Simulation summary

derived from HSE06, and from the study of doping limits (r²SCAN, against HSE06's band edges) predicts that Hg$_{2}$TeO$_{5}$ (space group Pna2$_{1}$, #33) has a width of the Fermi-level window between the doping limits of 1.29 eV.